Crystal, Symmetry, Case, Theory, Remark, Result
Bi at the Σ11 (332)[1-10] symmetric tilt grain boundary of fcc Cu, -, one solute atom per 1.20 nm², RPBE, only its sign in r2SCAN was checked against measurements, "Rice-Wang strengthening energy per solute atom (positive = strengthening, negative = embrittling), solute left at its as-cleaved site -1.15 eV"
molybdenum phosphide (MoP), "P-6m2, hexagonal", lithium-for-molybdenum substitution, PBEsol on r2SCAN geometries, not checked against measurements, dissolution energy of Li with elemental bulk Li and Mo as reference states 1.24 eV
HfZrO4, Pc, "La on Hf's site next to W on Hf's site, polar orthorhombic phase, Hf and Zr in alternate (001) planes, charge -1, spin 1, about C1 symmetry", DD-PBE0 on HSE06 geometries, -, N↑ − N↓ summed over all Hf atoms 0.02 electrons; N↑ − N↓ summed over all La atoms 0.00 electrons; N↑ − N↓ summed over all O atoms 0.42 electrons; N↑ − N↓ summed over all W atoms 1.50 electrons; N↑ − N↓ summed over all Zr atoms 0.06 electrons
OH-terminated α-cristobalite SiO₂(101) bearing 4.9 single Si–OH groups per square nanometer, -, "F atom (in F4H3N2W; bonded to W) of the adsorbed product of the step O-WF5* + N2H4 → O-WF4(NHNH2)* + HF (earlier: WF6 binds at O-H and loses F as HF), coverage 0.61 per nm²", HSE06 ΔSCF on r2SCAN+rVV10 geometries, "not checked against measurements; the product may have lower forms; less sure, as electrons probably drifted into a level that the hole pulls down", F 1s binding energy minus that of F bonded to W in gaseous WF₆ -2.23 eV
dissociation of adsorbed AlH(CH₃)₂ into Al(CH₃)₂* and H* on the Al/Ni-terminated (110) surface of NiAl at a Cp precoverage of 3.7 nm⁻², -, 1.64 nm² cell, r2SCAN+rVV10//rev-vdW-DF2, "this method puts whole depositions too far uphill; the layer rearranges into a higher form than its reference, and a lower one may exist; an adsorbed state may be short-lived", "surface reaction energy ΔE, each adsorbate in its own cell 0.10 eV"
the reaction NH3* + F* → NH2* + HF* on Si-terminated HfSi(210) (axes b < c < a), -, -, rev-vdW-DF2, not checked against measurements, "surface reaction energy ΔE, each adsorbate in its own cell 1.59 eV"
(1-102)-oriented α-Al₂O₃ with 4.1 HBr/nm² adsorbed on a previously adsorbate-free surface, -, "removal of one surface atom as AlBr3(g), 1.22 nm² cell", RPBE//r2SCAN+rVV10, not checked against measurements; an upper bound, "E_removal (easiest site found, any ligands from the surface) 4.14 eV"
a-InGaZnO₄ obtained at a quenching rate of 3 K ps⁻¹, -, "O atom (bonded to 1 In, 1 Ga and 1 Zn; 3.80 Å from the defect) at interstitial H (charge +1; as a hydroxyl; nearest metals Ga at 2.2 Å, Zn at 2.4 Å, Zn at 2.4 Å, Zn at 2.5 Å and In at 2.7 Å)", LAK on r2SCAN geometries, "such values missed their lab check; a learned potential made the glass; the sign means little, as η is near 1", ¹⁷O quadrupole coupling C_Q (eQV_zz/h) -2.87 MHz
bare Mo(110), -, "C atom (bonded to H, 2 C and Hf, and to Mo of the surface) of intact adsorbed HfCp(NMe2)3, coverage 0.89 per nm²", r2SCAN ΔSCF on r2SCAN+rVV10 geometries, "its lab check passed, but had no case like this; partly dissociated, with a bond stretched by over 18%", "binding energy of the C 1s photoemission line (zero at the Fermi level, calibrated using one measured line) 284.03 eV"
hydroxylated β-Ga₂O₃(010) with 5.8 terminal and 5.8 bridging OH/nm², -, "reaction O-H* + WF6 → O-WF5* + HF (first ligand exchange), 1.37 nm² cell", ωB97M-V//r2SCAN+rVV10, not checked against measurements, "E_rxn (separated products vs. separated reactants) -0.56 eV; reaction energy at the most stable site found, from separated reactants to separated products -0.97 eV; ΔE_rxn from the separated reactants to the adsorbed products, prior to desorption -0.95 eV; energy cost of desorbing the gaseous product from the surface 0.39 eV"
diamond cubic Si, Fd-3m, "Au on Si's site next to interstitial Li, net spin 2 μB at charge 0 and 1 μB at charge -1", HISS, the spin is unsure, generalised configuration coordinate offset ΔQ between the 0 and -1 charge states 1.78 amu^½ Å; largest atomic displacement between the 0 and -1 charge states 0.09 angstrom
Mo(HBr)NBr₃* dissociation to MoNBr₃* + HBr* on β-Mo₂N(001) (Mo/N termination), -, -, RPBE//rev-vdW-DF2, the program warned about an electronic state; no saddle was found on the path; the top lies below the separated reactants or products, "barrier along the proposed path, relative to the adsorbed reactant -0.03 eV"
amorphous In-Zn mixed oxide with a molar In-to-Zn ratio of 1:5, -, "O atom (bonded to 4 Zn at 1.93 to 2.04 Å), defect-free, quenched sample 3", r2SCAN with semicore states, such values missed their lab check; a learned potential made the glass, ¹⁷O quadrupole coupling C_Q (eQV_zz/h) 1.73 MHz
amorphous oxide with a metal composition of In:Ga:Zn = 3:1:2, -, "O atom (bonded to 1 In, 1 Ga and 1 Zn; 3.09 Å from the defect) at an O vacancy holding two H (charge 0; as two H on metals; the missing O was bonded to 2 In, 1 Ga and 1 Zn; nearest metals In at 2.0 Å, In at 2.2 Å, Ga at 2.3 Å, Zn at 2.8 Å and Ga at 3.3 Å)", r2SCAN meta-GGA, not checked against measurements; a learned potential made the glass; includes a lasting rearrangement of the glass; with the core hole its sign may differ, initial-state O 1s core-level binding energy shift relative to the O average in the defect-free film 0.12 eV; defect-induced initial-state shift in the O 1s binding energy of the same atom 0.17 eV
pristine Ru(0001), -, "band of the antisymmetric W-F stretch of F bonded to Ru and W (the lower in wavenumber of 2 such; one mode per cell) at the reacting site after the step WF6 → WF5* + F*, 1.0 nm² cell", DFT (PBEsol), not checked against measurements; the product may have lower forms, infrared intensity per cell for polarization perpendicular to the surface 0.1 km/mol
amorphous In-Ga mixed oxide with a molar In-to-Ga ratio of 3:1, -, "O atom (neighbours Ga at 1.96 Å (which has 4 O), Ga at 1.97 Å (4 O), In at 2.17 Å (4 O); 2.24 Å from the defect) at an O vacancy (charge +2; the missing O was bonded to 3 In and 1 Ga; nearest metals Ga at 2.0 Å, In at 2.3 Å, In at 2.7 Å, In at 2.8 Å and In at 3.1 Å), 1 eV broadening, energy scale calibrated to ZnO's measured peak", LAK with a full core hole on r2SCAN geometries, such values missed their lab check; a learned potential made the glass, "E_onset (O K-edge, σ = 0.25 Mb) 531.87 eV; center of mass of the O K-edge XAS spectrum between 528 and 548 eV 538.12 eV; 1st peak energy in O K-XANES (of 3 peaks) 533.2 eV; energy of the 2nd of 3 peaks in the O K-edge XANES 536.1 eV; O K-edge photoabsorption peak location (no. 3 of 3) 541.3 eV"
amorphous oxide with a metal composition of In:Ga:Zn = 1:3:2, -, "O atom (bonded to 1 In and 2 Ga; 3.76 Å from the defect) at an O vacancy (charge 0; the missing O was bonded to 2 Ga and 1 Zn; nearest metals Ga at 1.5 Å, Ga at 1.6 Å, Zn at 1.9 Å, Ga at 3.5 Å and Zn at 3.5 Å)", HSE06 on r2SCAN geometries, such values missed their lab check; a learned potential made the glass, ¹⁷O quadrupole coupling C_Q (eQV_zz/h) 5.21 MHz
one additional Cl atom incorporated in an amorphous Mo₂C matrix, -, "in one cell, at the highest saddle of the easiest endless path, with nearby atoms Mo 2.22, Mo 2.29, Mo 2.29, Mo 2.48, Mo 2.62 Å away, without zero-point energy", r2SCAN meta-GGA, "not checked against measurements; a site's energy may be too low, if the glass itself settled; a most stable site has a host atom moved to another place, and a lower one may have been missed; an unconverged hop may be higher; for H in metallic glasses such barriers are mostly above the measured ones; a learned potential made the glass", activation barrier for diffusion 4.52 eV
AlN(0001) with 75% of the top-layer Al atoms terminated by OH and 25% by H₂O, -, "etch step *Al + *OH + HCl(g) + H2O(g) → *Al-Cl + H2O(g) + H2O(g) (HCl turning OH into H2O, with H2O as the proton's relay), 1.00 nm² cell", RPBE//r2SCAN+rVV10, "not checked against measurements; the polar slab has an unscreened field; the surface is metastable, as it has a lower form", pre-reaction coadsorption energy of the two molecules (negative values indicate binding) -0.22 eV
ZrC, Fm-3m, "dissolved Au, rich limits set by the pure elements or spontaneous vacancies, ignoring other compounds", optB86b-vdW on r2SCAN geometries, the same calculation in r2SCAN missed its lab check, "equilibrium E_a for C-vacancy-assisted diffusion from the ground-state site, Zr-rich 3.35 eV; Q (V_C mechanism, equilibrium, C-rich, from the most stable site) 4.54 eV"
galena (lead sulfide), "Fm-3m, cubic", "chlorine-for-sulfur substitution, with the pure elements as reservoirs", rev-vdW-DF2 with HSE06 band edges, not checked against measurements, formation energy (E_F = E_g/2) -0.74 eV; defect charge state q (E_F at midgap) 1 e
the reaction Rh(cyclo[CCH2CH2CHCHCH2CH2CH])* → Rh* + cyclo[CCH2CH2CHCHCH2CH2CH]* on Rh(211) precovered with 15.0 O per nm², -, 1.07 nm² cell, harmonic transition-state theory on rev-vdW-DF2, "this method missed its lab check on clean surfaces' barriers; the surface itself rearranges; the search may have missed a lower arrangement of the layer; a lower path may have been missed; only an estimate, as no saddle converged", log10 of the rate constant of the forward reaction in s⁻¹ at 200 °C -2.8; log10 of the rate constant of the forward reaction in s⁻¹ at 300 °C 0.1; log10 of the rate constant of the forward reaction in s⁻¹ at 400 °C 2.1
amorphous Al2O3 on amorphous In3GaZn2O8, -, O atom (bonded to 3 Al at 1.83 to 1.93 Å; 4.7 Å from the defect's centre; 4.0 Å into the amorphous Al2O3 from the interface) at an O vacancy (charge +2; 0.4 Å into the amorphous Al2O3 from the interface) in a stack, r2SCAN ΔSCF on HSE06 geometries, atoms' shifts narrowly missed their lab check; one small model of the interface; includes a wider rearrangement of the stack; not converged with the cell's size, E_B − ⟨E_B⟩ for O 1s (average taken inside the amorphous Al₂O₃ without the defect) 0.92 eV
diamond-cubic Ge, Fd-3m, "Ga on Ge's site next to N on Ge's site, at the measured lattice, charge 0, C3v symmetry, atom: the defect's N, with 3 Ge and 1 Ga as neighbours", r2SCAN meta-GGA, -, "ω_E (stiffest axis, all other atoms clamped) 401 cm^-1; Einstein wavenumber along the intermediate principal axis (all other atoms fixed) 400 cm^-1; Einstein wavenumber along the softest principal axis (all other atoms fixed) 383 cm^-1"